We ran SCAN on Zr2WAu (P4/mmm) (remark: doubtful: it includes the strain energy of another functional's geometry) and found that its formation enthalpy is -0.39 eV/atom.
When ScIrCoSi (F-43m) is calculated with DFT (r2SCAN), the formation enthalpy is -0.74 eV/atom.
When TiVS3Se (Pm) is calculated with BEEF-vdW (remark: doubtful: it includes the strain energy of another functional's geometry), the formation enthalpy is -1.04 eV/atom.
We ran DFT (PBEsol) on W2Ni2AgAu (Imma) and found that its formation enthalpy is 0.04 eV/atom.
We ran DFT (PBEsol) on K2MgH4 (I4/mmm) and found that its formation enthalpy is -0.29 eV/atom.
When RbAsH4 (C2) is calculated with hybrid DFT (HSE06) (remark: doubtful: it includes the strain energy of another functional's geometry), the formation enthalpy is 0.03 eV/atom.
When Cu4P3Te4 (P-1) is calculated with LAK (remark: doubtful: it includes the strain energy of another functional's geometry), the formation enthalpy is -0.06 eV/atom.
When La3Rh2InGa2 (Amm2) is calculated with PET-OMAD-S (machine-learned potential), the formation enthalpy is -0.70 eV/atom.
We ran MACE-MPA-0 (machine-learned potential) on Ba2HfBiO6 (P-1) (remark: doubtful) and found that its formation enthalpy is -2.72 eV/atom.
When In2BiSe (Fd-3m) is calculated with rev-vdW-DF2 (remark: doubtful: it includes the strain energy of another functional's geometry), the formation enthalpy is -0.15 eV/atom.
When NbMo3C4 (Fmm2) is calculated with rMS-RPBEl (remark: doubtful: it includes the strain energy of another functional's geometry), the formation enthalpy is -0.14 eV/atom.
We ran r²SCAN+SOC on Hf2ZrTaW4Si4 (Amm2) and found that its formation enthalpy is -0.41 eV/atom.
When Cs5AuO2Te (P4/mmm) is calculated with DFT (LDA), the formation enthalpy is -1.17 eV/atom.
When SrY2S3 (P-3m1) (P-3m1 order with 17% unlike pairs) is calculated with DFT (r2SCAN), the formation enthalpy is -2.32 eV/atom.
When AuCuIn2 (P-6m2) is calculated with BEEF-vdW, the formation enthalpy is 0.04 eV/atom.
We ran optB86b-vdW on Cu3Au-type PdCu3 and found that its formation enthalpy is -0.10 eV/atom.
We ran SevenNet-0 (machine-learned potential) on Be3HgTe4 (P-43m) and found that its formation enthalpy is -0.31 eV/atom.
When PbHgZn2Se4 (P3m1) is calculated with DFT (PBEsol), the formation enthalpy is -0.41 eV/atom.
When C4H7N3Te2 (P21/c) is calculated with DFT (LDA) (remark: doubtful: it includes the strain energy of another functional's geometry), the formation enthalpy is -0.03 eV/atom.
We ran DFT (r2SCAN) on Pb3S2Te (P-3m1) (P3m1 order with 33% unlike pairs) and found that its formation enthalpy is -0.60 eV/atom.
We ran DFT (r2SCAN) on PbZn3S4 (R3m) and found that its formation enthalpy is -0.80 eV/atom.
In the lab, CuO (monoclinic, C2/c) shows a formation enthalpy of -157.3 kJ/mol. When CuO (Cmce) (started as Cmc21) is calculated with SevenNet-0 (machine-learned potential) (remark: doubtful: it includes the strain energy of another functional's geometry), the formation enthalpy is -0.48 eV/atom.
We ran DFT (PBEsol) on Mg3Cd2S2Te3 (Cm) and found that its formation enthalpy is -0.78 eV/atom.
We ran DFT (PBEsol) on Y3Ta2N5O2 (I4/mmm) and found that its formation enthalpy is -1.92 eV/atom.
We ran PET-OMat-S (machine-learned potential) on Ni3Au4 (I4/mmm) and found that its formation enthalpy is 0.05 eV/atom.
When CrMn2Pt (Fm-3m) is calculated with hybrid DFT (HSE06) (remark: doubtful: it includes the strain energy of another functional's geometry), the formation enthalpy is -0.18 eV/atom.
When MnBSi (P21/m) is calculated with optPBE-vdW (remark: doubtful: it includes the strain energy of another functional's geometry), the formation enthalpy is -0.29 eV/atom.
When WNi2Ga (P4/mmm) is calculated with DFT (LDA), the formation enthalpy is -0.22 eV/atom.
We ran N12 on HgIn2PbI3Cl (P1) (P1 order with 40% unlike pairs) (remark: doubtful: it includes the strain energy of another functional's geometry) and found that its formation enthalpy is -0.50 eV/atom.
We ran PET-OMat-S (machine-learned potential) on Mo8Co (I4/mmm) and found that its formation enthalpy is 0.10 eV/atom.
We ran DFT (r2SCAN) on Pb6SSeTe4 (Cm) and found that its formation enthalpy is -0.55 eV/atom.
We ran BEEF-vdW on Cd2STe (R3m) (R3m order with 38% unlike pairs) and found that its formation enthalpy is -0.52 eV/atom.